{"compound": "β-ZnP2", "space_group": "P21/c", "system": "Pd substituting for P (site 4 of 4), 6.25% Pd", "method": "LDA", "remark": "doubtful", "net spin magnetisation per cell [μB]": 0.309, "largest atomic spin magnetic moment [μB]": 0.073}
{"compound": "Cs2ZnPo2", "space_group": "C2/c", "system": "Ga substituting for Zn, 1 in 6", "method": "r2SCAN", "net spin magnetisation per cell [μB]": 1, "largest atomic spin magnetic moment [μB]": 0.177}
{"compound": "gallium aluminum phosphide GaAl2P3", "space_group": "P3m1", "system": "Ge_Ga (site 2 of 2), on 1 of 8 sublattice sites", "method": "PBEsol", "remark": "doubtful: the moment doesn't fit the electron count, so bands are partly filled on this k-mesh", "net spin magnetisation per cell [μB]": 0.556, "largest atomic spin magnetic moment [μB]": 0.068}
{"compound": "CaMnGe2O7", "space_group": "C2", "system": "Pb_Ge, on 1 of 6 sublattice sites", "method": "PBEsol", "net spin magnetisation per cell [μB]": 9, "largest atomic spin magnetic moment [μB]": 2.455}
{"compound": "Na2FeSe2", "space_group": "Ibam", "system": "Ga substituting for Fe, 1 in 6", "method": "PBEsol+SOC", "remark": "not the ground state", "net spin magnetisation per cell [μB]": 18.98, "largest atomic spin magnetic moment [μB]": 3.180, "maximum absolute site-resolved orbital moment m_orb [μB]": 0.112}
{"compound": "AcOBr", "space_group": "P4/nmm", "system": "Se_Br, 12.5% Se doping", "method": "PBEsol", "net spin magnetisation per cell [μB]": 1, "largest atomic spin magnetic moment [μB]": 0.565}
{"compound": "HfPt2S3Se3", "space_group": "P3m1", "system": "Sb_Se (site 2 of 3), on 1 of 12 sublattice sites", "method": "r²SCAN+D3(BJ)", "remark": "doubtful", "net spin magnetisation per cell [μB]": 0.333, "largest atomic spin magnetic moment [μB]": 0.111}
{"compound": "silver manganese iodide Ag2MnI4", "space_group": "P-42m", "system": "Ga_Mn, on 1 of 4 sublattice sites", "method": "LDA", "net spin magnetisation per cell [μB]": 15.99, "largest atomic spin magnetic moment [μB]": 4.628}
{"compound": "Zr2VTe6", "system": "neutral Te vacancy (next to 3 Zr) in a sheet, 27-atom cell", "method": "LDA", "remark": "doubtful", "net spin magnetisation per cell [μB]": 4.209}
{"compound": "YZnGeN3", "space_group": "Cc", "system": "V_N^0 (next to 1 Ge, 2 Y and 1 Zn), periodic cell with 36 atoms", "method": "PBEsol", "net spin magnetisation per cell [μB]": 1, "largest atomic spin magnetic moment [μB]": 0.068}
{"compound": "chromium zinc gallium sulfide Cr4ZnGaS8", "space_group": "I-4m2", "system": "Zn_S^0 (next to 3 Cr and 1 Zn), periodic cell with 28 atoms", "method": "HSEsol", "net spin magnetisation per cell [μB]": 26.63, "largest atomic spin magnetic moment [μB]": 3.397}
{"compound": "palladium lead fluoride PdPbF6", "space_group": "R-3m", "system": "H_i^0, periodic cell with 32 atoms", "method": "PBEsol", "net spin magnetisation per cell [μB]": 1, "largest atomic spin magnetic moment [μB]": 0.573}
{"compound": "zinc aluminum oxide ZnAl4O7", "space_group": "C2/c", "system": "Zn_Al^0 (site 2 of 2), periodic cell with 48 atoms", "method": "r²SCAN+rVV10", "net spin magnetisation per cell [μB]": 1, "largest atomic spin magnetic moment [μB]": 0.607}
{"compound": "barium copper oxide BaCu2O4", "space_group": "I4_1/a", "system": "V_Ba^0, periodic cell with 28 atoms", "method": "HLE17", "net spin magnetisation per cell [μB]": 2, "largest atomic spin magnetic moment [μB]": 0.413}
{"compound": "ZrSi2O6", "space_group": "C2/c", "system": "In_Si, on 1 of 8 sublattice sites", "method": "r2SCAN", "net spin magnetisation per cell [μB]": 1, "largest atomic spin magnetic moment [μB]": 0.262}
{"compound": "gamma-Mg2GeO4", "system": "Fe_Mg, on 1 of 16 sublattice sites", "method": "r2SCAN", "net spin magnetisation per cell [μB]": 4, "largest atomic spin magnetic moment [μB]": 3.541}
{"compound": "orthorhombic GeS", "system": "vanadium atom occupying a Ge lattice site, on 1 of 16 sublattice sites", "method": "r²SCAN+rVV10", "net spin magnetisation per cell [μB]": 3, "largest atomic spin magnetic moment [μB]": 2.461}
{"compound": "MgCd2Zn4S7", "space_group": "Cm", "system": "neutral Cd vacancy (site 1 of 2), 28-atom cell", "method": "PBEsol", "remark": "doubtful", "net spin magnetisation per cell [μB]": 0.476, "largest atomic spin magnetic moment [μB]": 0.071}
{"compound": "tetragonal Mg2TiO4", "system": "As_Mg (6-fold site), on 1 of 8 sublattice sites", "method": "r²SCAN+SOC", "net spin magnetisation per cell [μB]": 1, "largest atomic spin magnetic moment [μB]": 0.787, "maximum absolute site-resolved orbital moment m_orb [μB]": 0.012}
{"compound": "Sr2OTe", "space_group": "P4/nmm", "system": "Bi_Te, on 1 of 8 sublattice sites", "method": "optB86b-vdW", "net spin magnetisation per cell [μB]": 1}
{"compound": "intermetallic CoPdNi2", "space_group": "Cm", "system": "Co_Pd^0, periodic cell with 36 atoms", "method": "r2SCAN", "remark": "doubtful", "net spin magnetisation per cell [μB]": 36.16}
{"compound": "InAsS3", "system": "Si substituting for As in a sheet, 1 in 4", "method": "LDA", "remark": "doubtful", "net spin magnetisation per cell [μB]": 0.330, "largest atomic spin magnetic moment [μB]": 0.045}
{"compound": "lanthanum rhodium cobalt arsenide La2RhCo3As4", "space_group": "P-4m2", "system": "Sc_La, 12.5% Sc doping", "method": "PBEsol", "remark": "doubtful: the k-mesh, or the interpolation on it, may be too coarse", "net spin magnetisation per cell [μB]": 2.538, "largest atomic spin magnetic moment [μB]": 0.704}
{"compound": "barium iridium palladium oxide BaIrPdO6", "space_group": "P312", "system": "H_i^0, periodic cell with 27 atoms", "method": "AM05", "remark": "doubtful: the moment doesn't fit the electron count, so bands are partly filled on this k-mesh", "net spin magnetisation per cell [μB]": 7.572, "largest atomic spin magnetic moment [μB]": 1.239}